Computed values

Task: estimate the HSEsol result for La4SeO3 [Pm-3m] (remark: doubtful: it includes the strain energy of another functional's geometry).
Answer: LaSe–LaO mixing energy (Fm-3m endmembers as reference) 374.9 meV/atom

Task: estimate the PBEsol result for La4Se3O [Pm-3m] (remark: doubtful: the cell and its end members may not have kept one structure).
Answer: LaSe–LaO mixing energy (Fm-3m endmembers as reference) 245.5 meV/atom